First-principles data

monoclinic In5BNAs5 (Cm, #8) by r2SCAN -> mean radius of the first coordination shell around the boron site 1.470 Å
triclinic Al3B3N3P2As (P1, #1) by r2SCAN (remark: doubtful: the result may have an error that comes from the set-up or the analysis) -> mean radius of the first coordination shell around the boron site 1.732 Å